Simulation summary

crystal; system; method; remark; transition level above valence band of β-Ga2O3 (+2/0) [eV]
N on O's site with added H near the interface of amorphous Al2O3 on β-Ga2O3(-201); 1.1 Å from interface 1 on the β-Ga2O3 side; TASK; "one site in one model; the passivant doesn't stay bonded at the defect; includes a wider rearrangement of the stack; the same calculation in HSE06 missed its lab check"; 0.57